optB88-vdW//rev-vdW-DF2 run on Al(hfac)(CH3) adsorbed on Rh(211), hfac: hexafluoroacetylacetonate (remark: the same calculation in rev-vdW-DF2 missed its lab check) finished: energy of formation from Al(s), CH4(g), H2O(g), HF(g) and H2(g) = 4.91 eV
optB88-vdW//rev-vdW-DF2 run on atomic Ru adsorbed on Ru(0001) precovered with 5.9 CO per nm², 1.02 nm² cell (remark: the same calculation in rev-vdW-DF2 missed its lab check on clean surfaces) finished: formation energy referenced to solid Ru = 1.52 eV, change in adsorption energy relative to the clean surface (positive = weaker binding) = 0.26 eV
HISS run on N_O in amorphous In-Ga-Zn-O (In:Ga:Zn = 1:3:2), mean over sites, EF = E_CBM, vs. ½N2 and ½O2 (remark: a learned potential made the glass; not checked against measurements, and a related check on crystals missed; a single hole may be bound too weakly) finished: defect formation energy, q = 0 = 4.85 eV
rev-vdW-DF2 run on Si(CH3)2(N(CH3)2)/W(110) (remark: this method missed its lab check) finished: formation energy ΔEf with respect to gaseous CH4, NH3, SiH4 and H2 = -0.22 eV
HSE06 hybrid DFT run on an O vacancy holding one H in amorphous In-Ga-Zn oxide (In:Ga:Zn = 4:1:1), mean over 4 sites with 2 In + 1 Ga + 1 Zn around the site, Fermi level at the conduction band minimum, against ½O2 and ½H2 (remark: a learned potential made the glass; not checked against measurements) finished: defect formation energy, q = +1 = 3.03 eV
r2SCAN meta-GGA run on O_i in amorphous InGaZnO4, at a site where it rests at charge 0 as a peroxide ion, with O bonded to Ga at 1.94 Å, Ga at 2.32 Å, and O bonded to Ga at 1.89 Å, Zn at 2.27 Å, Zn at 2.36 Å, Fermi level at the conduction band minimum, against ½O2 (remark: a learned potential made the glass; not checked against measurements, and a related check on crystals missed; one site in one model) finished: defect formation energy, q = 0 = 0.97 eV, defect formation energy, q = -2 = -0.91 eV
RPBE//rev-vdW-DF2 run on Cp adsorbed on Mo(110) (remark: the same calculation in rev-vdW-DF2 missed its lab check) finished: formation energy relative to CH4(g) and H2(g) = 5.33 eV
rev-vdW-DF2 run on Mo(NH)(OH)Cl(ads) on β-Mo2N(001) (Mo/N-term.) (remark: this method missed its lab check) finished: energy of formation from Mo(s), HCl(g), NH3(g), H2O(g) and H2(g) = -2.96 eV
rev-vdW-DF2 run on adsorbed CH3C(N)NCCH2 on Cu(111) (remark: this method missed its lab check) finished: formation energy relative to CH4(g), NH3(g) and H2(g) = 6.33 eV
r2SCAN meta-GGA run on F_O in amorphous In-Ga oxide (In:Ga = 1:5), O site, d(O–Ga) = 1.87, 1.94 Å and d(O–In) = 2.16 Å in the pristine structure, EF = E_CBM, chemical potentials from ½F2 and ½O2 (remark: a learned potential made the glass; not checked against measurements; one site in one model) finished: defect formation energy, q = +1 = -0.24 eV, defect formation energy, q = -1 = -0.06 eV
rev-vdW-DF2 run on cyclo[CH(SiCl)CHCHCHCH] adsorbed on Si-terminated C49-TiSi2(021) (axes a < c < b) (remark: this method missed its lab check) finished: formation energy ΔEf with respect to gaseous HCl, SiH4, CH4 and H2 = 3.78 eV
GGA-PBEsol run on surface monovacancy on fcc Ir(100), bulk-truncated surface (remark: not checked against measurements) finished: formation energy with respect to the bulk = 0.83 eV